DFT results

With r²SCAN, we obtain for tetragonal AgCuIrRu [P4mm] a C33 of 236.6 GPa, a C44 of 102.0 GPa, a Drude plasma energy ħω_p averaged over directions of 4.957 eV, a Drude plasma frequency for light polarized in the basal plane of 5.442 eV, an ωp ∥ c of 3.804 eV and a ρ × λ (directional average) of 10.27 10⁻¹⁶ Ω m².
With GGA-PBEsol, we obtain for tetragonal Rh2CaGe2 [I4/mmm] a C33 of 177.9 GPa, a C44 of 56.39 GPa, a νH of 0.274, an aggregate compressional wave velocity VP of 5.200 km/s, a transverse acoustic velocity vT in polycrystalline form of 2.902 km/s and a Debye temperature from elastic constants of 370.1 K.
Calculations on trigonal Al2Ru3Nb [P-3m1] with GGA-PBEsol yield a C33 of 383.9 GPa, a C44 of 110.5 GPa, a Drude plasma energy ħω_p averaged over directions of 3.720 eV, a Drude plasma frequency for light polarized in the basal plane of 3.840 eV, an ωp ∥ c of 3.466 eV and a ρ × λ (directional average) of 15.54 10⁻¹⁶ Ω m².
With GGA-PBEsol, we obtain for YGaN2 [P3m1] a C33 of 180.6 GPa, a C44 of 29.97 GPa, a νH of 0.368, an aggregate compressional wave velocity VP of 5.800 km/s, a transverse acoustic velocity vT in polycrystalline form of 2.652 km/s and a Debye temperature from elastic constants of 364.1 K.
With r²SCAN, we obtain for tetragonal MoWC [I41md] a C33 of 524.9 GPa, a C44 of 162.1 GPa, a Drude plasma energy ħω_p averaged over directions of 4.761 eV, a Drude plasma frequency for light polarized in the basal plane of 4.859 eV, an ωp ∥ c of 4.557 eV and a ρ × λ (directional average) of 11.93 10⁻¹⁶ Ω m².
With r²SCAN, we obtain for trigonal TiHf2CN2 [P-3m1] a C33 of 497.8 GPa, a C44 of 197.9 GPa, a Drude plasma energy ħω_p averaged over directions of 5.837 eV, a Drude plasma frequency for light polarized in the basal plane of 5.955 eV, an ωp ∥ c of 5.596 eV and a ρ × λ (directional average) of 9.815 10⁻¹⁶ Ω m².
With r²SCAN, we obtain for TaNbMoC2 [R3m] a C33 of 480.4 GPa, a C44 of 138.2 GPa, a Drude plasma energy ħω_p averaged over directions of 5.713 eV, a Drude plasma frequency for light polarized in the basal plane of 5.309 eV, an ωp ∥ c of 6.447 eV and a ρ × λ (directional average) of 8.951 10⁻¹⁶ Ω m².
In the lab, GeO2 (P42/mnm) shows a C33 of 599.4 GPa (rutile structure, 298 K), a C44 of 161.5 GPa (rutile structure, 298 K), a Poisson's ratio of 0.26 (tetragonal, isotropic average), a longitudinal speed of sound of 8.56 km/s (rutile, 293 K, Hill average of single-crystal elastic constants, ultrasonic pulse), a transverse speed of sound of 4.9 km/s (rutile, 298 K) and a Debye temperature of 773.3 K (rutile, 293 K, from elastic constants, Hill average of single-crystal elastic constants, ultrasonic pulse). With GGA-PBEsol, we obtain for rutile GeO2 [P42/mnm] a C33 of 534.3 GPa, a C44 of 140.9 GPa, a νH of 0.260, an aggregate compressional wave velocity VP of 8.111 km/s, a transverse acoustic velocity vT in polycrystalline form of 4.622 km/s and a Debye temperature from elastic constants of 723.7 K.